Simulation summary

According to r2SCAN, CdMgSeTe in Pmn21 has a transverse speed of sound in a polycrystal of 1.827 km/s and an elastic Debye temperature of 195.4 K.